{"compound": "ScLuC₃N₆", "space_group": "Cm", "method": "HSE06 hybrid DFT", "calculated energy band gap [eV]": 3.19}
{"compound": "ordered Hf₀.₂Ti₀.₈N", "space_group": "I4/mmm", "method": "HSE06 hybrid DFT", "calculated energy band gap [eV]": 0.00}
{"compound": "Sr₆AsP₂At₃", "space_group": "C2/c", "method": "HSEsol", "calculated energy band gap [eV]": 2.19}
{"compound": "Ti3NiS6", "space_group": "R-3", "system": "+1.6% biaxial strain in the (0001) plane, other dimensions held", "method": "GFN1-xTB (tight binding)", "remark": "doubtful: it relaxed to a cell whose proportions differ from the given one's by over 8%", "calculated energy band gap [eV]": 0.04, "experiment": "unstrained Ni0.3333TiS2 (alloy): band gap 0 eV (a metal, no gap)"}
{"compound": "barium copper antimonide Ba₃Cu₄Sb₄", "space_group": "C2/m", "system": "external pressure of 4 GPa", "method": "BEEF-vdW", "calculated energy band gap [eV]": 0.00}
{"compound": "CdTi₄C₂As", "space_group": "P6̄m2", "system": "fixed Hf₄CdC₂As cell", "method": "vdW-DF3-opt2", "calculated energy band gap [eV]": 0.00}
{"compound": "C₂N₂O₆Se₂", "space_group": "C2/c", "method": "HSE06+D3", "calculated energy band gap [eV]": 4.97}
{"compound": "rock-salt VN", "space_group": "Fm-3m", "system": "at 4 GPa", "method": "rSCAN", "calculated energy band gap [eV]": 0.00, "experiment": "VN (NaCl type, Fm-3m) at ambient pressure: band gap 0 eV (a metal, no gap)"}